NbVMn6 [P4/mmm], (110) surface; r2SCAN meta-GGA; surface formation energy 1.85 J/m^2
VAsO5 [P1], (110) surface; r2SCAN meta-GGA; surface formation energy 0.27 J/m^2
Gd2Si2O7 [#14], (001) surface plane; r2SCAN meta-GGA; surface formation energy 0.87 J/m^2
CoPd5ZnS2 [I-4m2], (001) surface; r2SCAN meta-GGA; surface formation energy 0.89 J/m^2
Co5AlSi2 [Immm], (001) surface; DFT (PBEsol); surface formation energy 1.98 J/m^2
Cd2PbAs2 [#164], (0001) surface plane; r2SCAN+rVV10; surface formation energy 0.57 J/m^2
Ni4Si3 [#220], (310) surface plane, no spin; r2SCAN meta-GGA (remark: perhaps lowered by a distortion); surface formation energy 1.08 J/m^2
Hf3TaGaSi [C2], (20-1) surface; r2SCAN meta-GGA; surface formation energy 2.41 J/m^2
Co3Ni4Pt [#123], (100) surface plane; DFT-LDA; surface formation energy 2.80 J/m^2
Na2Mn2GeO5 [#62], (010) surface plane; r2SCAN meta-GGA; surface formation energy 0.58 J/m^2
Ti6CN3 [P21/m], (20-1) surface; r2SCAN meta-GGA; surface formation energy 1.79 J/m^2
Cs2BaTe2O8 [#8], (11-1) surface plane; r2SCAN meta-GGA; surface formation energy 0.31 J/m^2
Mn2Ni4Al3 [#139], (112) surface plane; r2SCAN meta-GGA; surface formation energy 1.79 J/m^2
BaIrGe3 [#107], (112) surface plane; r2SCAN meta-GGA; surface formation energy 0.90 J/m^2
Na2Mg(SO3)2·2H2O [#2], (001) surface plane; r2SCAN+rVV10; surface formation energy 0.27 J/m^2
Ti2MoFe6 [#141], (103) surface plane; r2SCAN meta-GGA; surface formation energy 2.68 J/m^2
LiBe4In4Al5Si6N20 [Pc], (120) surface; r2SCAN meta-GGA (remark: may be polar); surface formation energy 1.98 J/m^2
cubic Hf3N4, (321) surface plane; r2SCAN meta-GGA; surface formation energy 2.10 J/m^2
Pd2PtCuHg2 [#99], (001) surface plane; r2SCAN meta-GGA; surface formation energy 1.12 J/m^2
MnFe6In3GaTiO18 [#143], (01-12) surface plane; r2SCAN+U; surface formation energy 1.28 J/m^2
ThFe2Ge2 [#139], (001) surface plane; r2SCAN meta-GGA; surface formation energy 1.42 J/m^2
TiMnFeAl [#216], (111) surface plane; r2SCAN meta-GGA; surface formation energy 2.13 J/m^2
NaNi4O8 [C2/m], (10-1) surface; r2SCAN meta-GGA; surface formation energy 1.14 J/m^2
FeSi2 [Fm-3m], (110) surface; r2SCAN meta-GGA (remark: perhaps lowered by a distortion); surface formation energy 1.54 J/m^2
HfCoNi4 [#216], (331) surface plane; r2SCAN meta-GGA; surface formation energy 2.52 J/m^2
CrTa17N9 [#8], (311) surface plane; r2SCAN meta-GGA; surface formation energy 2.73 J/m^2
Ti5Mn8 [#8], (100) surface plane; r2SCAN meta-GGA; surface formation energy 2.16 J/m^2
SbSI [Pnma], (001) surface; r2SCAN meta-GGA; surface formation energy 0.11 J/m^2
Co2GeSi [#4], (011) surface plane, no spin; r2SCAN meta-GGA; surface formation energy 1.65 J/m^2
MgSnN2 [#33], (100) surface plane; r2SCAN meta-GGA; surface formation energy 1.78 J/m^2
Ti4Fe3Cu [Im-3m], (110) surface; r2SCAN meta-GGA; surface formation energy 2.11 J/m^2
orthorhombic SiS2 [Ibam], (010) surface; r2SCAN meta-GGA; surface formation energy 0.03 J/m^2